COH* → CO* + H* on Ru(10-15) was studied in optB88-vdW//rev-vdW-DF2 (remark: not checked against measurements), where its energy change of the surface reaction, each species adsorbed on its own equals -1.04 eV.
Within r²SCAN+rVV10//rev-vdW-DF2, the reaction Ta(NH3)Cp(CO)2* → Ta(NH3)Cp(CO)* + CO* on N-terminated ε-TaN(10-11) (remark: this method puts whole depositions too far uphill; a bond is so stretched that an adsorbate may be little more than its pieces; a pose with a barely broken bond is lower) is found to have an energy change of the surface reaction, each species adsorbed on its own of -0.46 eV.
The reaction [C6H5N]H* + HfCl4 → [C6H5N]HfCl3* + HCl at a full inhibitor layer of aniline (bound by aniline → C6H6N* + H*; 2.7 per nm²) on clean NiSi(010) (Pnma setting, b the shortest axis) (1.13 nm² of surface per supercell) was studied in r²SCAN+rVV10 (remark: not checked against measurements; other bonds change too; the slab has a lower form), where its ΔE, separated reactants → separated products equals -0.08 eV.
CH$_3$C(CH)O* → CH$_3$CCH* + O* on Mo(110) was studied in rev-vdW-DF2 (remark: not checked against measurements), where its energy change of the surface reaction, each species adsorbed on its own equals -2.28 eV.
CHCHCHC* dissociation into CHCHC* and CH* on the Co/Si-terminated CoSi(100) surface was studied in RPBE//rev-vdW-DF2 (remark: not checked against measurements), where its energy change of the surface reaction, each species adsorbed on its own equals 0.50 eV.
Within rev-vdW-DF2, the elementary step AlCl2I* → AlCl2* + I* at the Al/Ir-terminated (110) surface of IrAl (remark: this method puts whole depositions too far uphill) is found to have an energy change of the surface reaction, each species adsorbed on its own of -0.26 eV.
Within ωB97M-V//r²SCAN+rVV10, the reaction Si-H* + SiH2I2 → Si-SiH2I* + HI on Si(100)-(2×1), with one H on each dimer atom (1.18 nm² cell) (remark: not checked against measurements; other bonds change too) is found to have a reaction energy from the separated reactants to the adsorbed products of 0.16 eV, a ΔE, separated reactants → separated products of 0.37 eV and a desorption energy of the gaseous by-product of 0.21 eV.
Within ωB97M-V//r²SCAN+rVV10, the ligand transfer F* + SiHCl(CH3)2 → Cl* + SiHF(CH3)2, which hands Cl to a top Zr atom (originally bonded to 5 F and 3 O) on m-ZrO$_2$(-111) fluorinated to 18.0 F per nm² (periodic surface cell, 1.33 nm² in area) (remark: not checked against measurements; the ligand ends on another atom; the starting site has a lower form; the surface is metastable, as it has a lower form) is found to have an E$_{rxn}$, isolated reactants to isolated products of 0.00 eV.
The reaction [C4H10O3P]* + Ru(tmm)(CO)3 → [C4H10O3P]Ru(tmm)(CO)2* + CO (Ru(tmm)(CO)3 = tricarbonyl(trimethylenemethane)ruthenium) at a full inhibitor layer of butylphosphonic acid (bound by BuPO3H2 → PC4H10O3* + H*; 3.8 per nm²), less one molecule per cell, on clean (001) surface of C54-type TiSi$_2$ (1.57 nm² of surface per supercell) was studied in rev-vdW-DF2//r²SCAN+rVV10 (remark: not checked against measurements; the slab has a lower form), where its reaction energy from the separated reactants to the adsorbed products equals 0.75 eV and its ΔE, separated reactants → separated products equals 0.91 eV.
The reaction Mo(NtBu)2(NMe2)2 → Mo(NtBu)2(NMe2)* + NMe2* (Mo(NtBu)2(NMe2)2 = bis(tert-butylimido)bis(dimethylamido)molybdenum) at a full inhibitor layer of bis(dimethylamino)dimethylsilane (bound by SiMe2(NMe2)2 → SiC4H12N* + C2H6N*; 1.1 per nm²) on bare TiN(100) slab (1.78 nm² of surface per supercell) was studied in optB88-vdW//r²SCAN+rVV10 (remark: not checked against measurements; a product has no bond to the surface, and might desorb), where its reaction energy from the separated reactants to the adsorbed products equals -0.27 eV.
the reaction HBr* → Br* + H* on Si-terminated tetragonal MoSi2(112) was studied in RPBE//rev-vdW-DF2 (remark: not checked against measurements), where its energy change of the surface reaction, each species adsorbed on its own equals -1.80 eV.
The reaction aniline → C6H6N* + H* (by C-H scission) on bare Cu(111) (0.88 nm² cell) was studied in rev-vdW-DF2//r²SCAN+rVV10 (remark: not checked against measurements), where its reaction energy from the separated reactants to the adsorbed products equals -0.03 eV.